CaNiRh in P4_122 by r²SCAN → theoretical density 6.88 g/cc, atomization energy per atom 4.40 eV atom⁻¹, electronic density of states at the Fermi level N(EF) 0.56 per eV per atom
KF in Fm-3m by r²SCAN → theoretical density 2.55 g/cc, formation energy ΔEcp relative to the most competing phases -548 meV/atom; vs observed: density = 2.48 g/cm³ (cubic, 298 K)
MgCrAs in P4/nmm by r²SCAN → theoretical density 4.74 g/cc, atomization energy per atom 3.16 eV atom⁻¹, electronic density of states at the Fermi level N(EF) 0.013 per eV per atom
Lu2In2Hf3O12 in P1 by PBE → theoretical density 9.02 g/cc, formation energy ΔEcp relative to the most competing phases 31 meV/atom, atomization energy per atom 6.62 eV atom⁻¹